Calculated properties

According to DFT-r2SCAN, neutral V_{La} in La₂Pd₂Cu (space group No. 71) (40-atom cell, from the pure elements) has a defect formation enthalpy ΔHf of 1.70 eV.
At the PET-MAD-S 1.6 (machine-learned potential) level, neutral Nb_{Rh} in ScNbRuRh (space group No. 216) (32-atom cell, from the pure elements) shows a defect formation enthalpy ΔHf of 1.45 eV.
At the PET-OMat-S (machine-learned potential) level, neutral V_{Cr} (4-fold site) in MgCr₆P₄ (space group No. 187) (33-atom cell, from the pure elements) shows a defect formation enthalpy ΔHf of 0.92 eV.
At the SevenNet-l3i5 (machine-learned potential) level, a neutral Sc vacancy (next to 3 S and 3 Se) in Sc4SeS3 (space group P63/mmc) (48-atom cell, from the pure elements) shows a defect formation enthalpy ΔHf of 0.83 eV.
At the MACE-MPA-0 (machine-learned potential) level, neutral Hfᵢ in Hf₃AlCN (space group No. 164) (48-atom cell, from the pure elements) shows a defect formation enthalpy ΔHf of 1.65 eV.
At the DFT-r2SCAN level, neutral V_{As} in Sr₅BiAs₂ (space group No. 140) (32-atom cell, from the pure elements) shows a defect formation enthalpy ΔHf of 3.82 eV.
At the MACE-MPA-0 (machine-learned potential) level, neutral Ca_{Ba} in Ba₂CaRuO₆ (space group No. 87) (30-atom cell, from the pure elements) (remark: not the ground state) shows a defect formation enthalpy ΔHf of 0.43 eV.
According to DFT (LDA), neutral Nᵢ in ordered Zr₀.₈Ti₀.₂C (space group No. 166) (30-atom cell, from the pure elements) (remark: doubtful: it includes the strain energy of another functional's geometry) has a defect formation enthalpy ΔHf of 0.49 eV.